Simulation summary

| formula | case | method | remark | result |
|---|---|---|---|---|
| Ga-Zn-O in the amorphous phase (Ga:Zn at. ratio 1:5) | Zn atom (bonded to 4 O; 3.96 Å from the defect) at interstitial H (charge -1; as H on metal; nearest metals Zn at 1.6 Å, Zn at 1.7 Å, Zn at 2.5 Å, Zn at 3.0 Å and Ga at 3.0 Å) | HSE06 on r2SCAN geometries | such values missed their lab check; a learned potential made the glass; usually not the lowest form at this charge; includes a lasting rearrangement of the glass | quadrupole coupling C_Q of ⁶⁷Zn 37.2 MHz |
| Ga-Zn-O in the amorphous phase (Ga:Zn at. ratio 2:1) | Zn atom (bonded to 5 O; to 6 O without the defect; 3.83 Å from the defect) at an O vacancy holding one H (charge +1; as H on metal; the missing O was bonded to 2 Ga and 2 Zn; nearest metals Ga at 2.2 Å, Zn at 2.4 Å, Ga at 2.4 Å, Zn at 2.6 Å and Ga at 3.5 Å) | LAK on r2SCAN geometries | such values missed their lab check; a learned potential made the glass | quadrupole coupling C_Q of ⁶⁷Zn 20.6 MHz |
| amorphous In-Zn oxide (In:Zn = 1:5) | Zn atom (bonded to 4 O; 3.60 Å from the defect) at interstitial H (charge -1; as H on metal; nearest metals Zn at 1.7 Å, Zn at 1.7 Å, Zn at 2.6 Å, In at 2.6 Å and In at 3.3 Å) | HSE06 on r2SCAN geometries | such values missed their lab check; a learned potential made the glass; usually not the lowest form at this charge; the sign means little, as η is near 1 | quadrupole coupling C_Q of ⁶⁷Zn -15.2 MHz |
| amorphous Ga-Zn oxide (Ga:Zn = 1:2) | Zn atom (bonded to 4 O; 3.52 Å from the defect) at an O vacancy holding one H (charge +1; as H on metal; the missing O was bonded to 1 Ga and 2 Zn; nearest metals Ga at 1.7 Å, Zn at 2.0 Å, Zn at 2.1 Å, Ga at 3.0 Å and Zn at 3.4 Å) | LAK on r2SCAN geometries | such values missed their lab check; a learned potential made the glass | quadrupole coupling C_Q of ⁶⁷Zn 22.7 MHz |
| In-Zn-O in the amorphous phase (In:Zn at. ratio 1:1) | Zn atom (bonded to 4 O at 1.90 to 2.03 Å) (the higher in coupling of 2 such), quenched sample no. 5, free of defects | LAK on r2SCAN geometries | such values missed their lab check; a learned potential made the glass | quadrupole coupling C_Q of ⁶⁷Zn 23.8 MHz |
| a-In–Ga–Zn–O with cation ratio In:Ga:Zn = 1:1:4 | Zn atom (bonded to 4 O; 1.94 Å from the defect) at an O vacancy (charge +2; the missing O was bonded to 1 In and 2 Zn; nearest metals Zn at 1.9 Å, Zn at 2.2 Å, Zn at 2.6 Å, In at 3.0 Å and In at 3.4 Å) | DFT-r2SCAN | such values missed their lab check; a learned potential made the glass | quadrupole coupling C_Q of ⁶⁷Zn 44.3 MHz; field-gradient asymmetry η 0.40 |
| amorphous In-Ga-Zn oxide (In:Ga:Zn = 1:2:1) | Zn atom (bonded to 4 O at 1.91 to 2.12 Å), defect-free, quenched sample 5 | LAK on r2SCAN geometries | such values missed their lab check; a learned potential made the glass; the sign means little, as η is near 1 | quadrupole coupling C_Q of ⁶⁷Zn 20.5 MHz |
| In-Zn-O in the amorphous phase (In:Zn at. ratio 2:1) | Zn atom (bonded to 5 O; to 4 O without the defect; 3.79 Å from the defect) at interstitial H (charge +1; as a hydroxyl; nearest metals Zn at 2.4 Å, In at 2.6 Å, In at 2.7 Å, In at 2.7 Å and Zn at 3.0 Å) | DFT-r2SCAN | such values missed their lab check; a learned potential made the glass; includes a lasting rearrangement of the glass | quadrupole coupling C_Q of ⁶⁷Zn 19.7 MHz; field-gradient asymmetry η 0.47 |
| Ga-Zn-O in the amorphous phase (Ga:Zn at. ratio 1:1) | Zn atom (bonded to 4 O; to 3 O without the defect; 3.96 Å from the defect) at an O vacancy holding two H (charge +2; as one H on metal and a hydroxyl; the missing O was bonded to 2 Ga and 1 Zn; nearest metals Zn at 1.7 Å, Ga at 1.8 Å, Ga at 3.0 Å, Ga at 3.1 Å and Ga at 3.6 Å) | LAK on r2SCAN geometries | such values missed their lab check; a learned potential made the glass; includes a lasting rearrangement of the glass | quadrupole coupling C_Q of ⁶⁷Zn -29.2 MHz |
| a-In–Ga–Zn–O with cation ratio In:Ga:Zn = 1:1:2 | Zn atom (bonded to 4 O; 2.66 Å from the defect) at interstitial H (charge -1; as a hydroxyl; nearest metals Zn at 2.5 Å, Zn at 2.5 Å, Zn at 2.7 Å, Ga at 2.8 Å and In at 3.1 Å) | DFT-r2SCAN | such values missed their lab check; a learned potential made the glass; it may ionize in a larger cell; metals trap two of the electrons, and in HSE06 such forms are almost never as stable as charge +1; includes a lasting rearrangement of the glass | quadrupole coupling C_Q of ⁶⁷Zn 8.9 MHz; field-gradient asymmetry η 0.42 |
| a-In–Ga–Zn–O with cation ratio In:Ga:Zn = 1:4:1 | Zn atom (bonded to 4 O at 1.94 to 2.17 Å), quenched sample no. 4, free of defects | LAK on r2SCAN geometries | such values missed their lab check; a learned potential made the glass | quadrupole coupling C_Q of ⁶⁷Zn 21.2 MHz |
| a-In–Ga–Zn–O with cation ratio In:Ga:Zn = 2:1:3 | Zn atom (bonded to 4 O; 3.54 Å from the defect) at an O vacancy (charge +2; the missing O was bonded to 1 Ga and 3 Zn; nearest metals Zn at 2.3 Å, Zn at 2.4 Å, Zn at 2.6 Å, Ga at 3.0 Å and Zn at 3.4 Å) | LAK on r2SCAN geometries | such values missed their lab check; a learned potential made the glass | quadrupole coupling C_Q of ⁶⁷Zn 20.3 MHz |
| amorphous In-Ga-Zn oxide (In:Ga:Zn = 2:3:1) | Zn atom (bonded to 4 O and 1 H; to 5 O without the defect; 1.77 Å from the defect) at interstitial H (charge -1; as H on metal; nearest metals Zn at 1.6 Å, Zn at 1.8 Å, In at 2.6 Å, Ga at 3.1 Å and Ga at 3.4 Å) | DFT-r2SCAN | such values missed their lab check; a learned potential made the glass; usually not the lowest form at this charge; includes a lasting rearrangement of the glass | quadrupole coupling C_Q of ⁶⁷Zn 10.5 MHz; field-gradient asymmetry η 0.32 |
| amorphous InGaZnO4 (cooled at 270 K/ps) | Zn atom (bonded to 4 O; 3.98 Å from the defect) at interstitial H (charge +1; as a hydroxyl; nearest metals Zn at 2.6 Å, In at 2.6 Å, In at 2.7 Å, Zn at 2.9 Å and Ga at 3.2 Å) | HSE06 on r2SCAN geometries | such values missed their lab check; a learned potential made the glass; includes a lasting rearrangement of the glass | quadrupole coupling C_Q of ⁶⁷Zn 25.4 MHz |
| In-Zn-O in the amorphous phase (In:Zn at. ratio 1:2) | Zn atom (bonded to 4 O; 3.59 Å from the defect) at interstitial H (charge -1; as a hydroxyl; nearest metals Zn at 2.3 Å, Zn at 2.4 Å, In at 2.8 Å, Zn at 3.0 Å and In at 3.0 Å) | LAK on r2SCAN geometries | such values missed their lab check; a learned potential made the glass; it may ionize in a larger cell; metals trap two of the electrons, and in HSE06 such forms are almost never as stable as charge +1 | quadrupole coupling C_Q of ⁶⁷Zn 8.5 MHz |
| Ga-Zn-O in the amorphous phase (Ga:Zn at. ratio 5:1) | Zn atom (bonded to 4 O and 1 H; to 4 O without the defect; 2.15 Å from the defect) at an O vacancy with one H 3.9 Å away (charge -1; as H on metal; the missing O was bonded to 2 Ga and 2 Zn; the metals nearest to the vacant site are Ga at 1.4 Å, Ga at 1.7 Å, Ga at 2.1 Å, Ga at 3.0 Å and Ga at 3.6 Å) | DFT-r2SCAN | such values missed their lab check; a learned potential made the glass; metals trap two of the electrons | quadrupole coupling C_Q of ⁶⁷Zn 26.1 MHz; field-gradient asymmetry η 0.62 |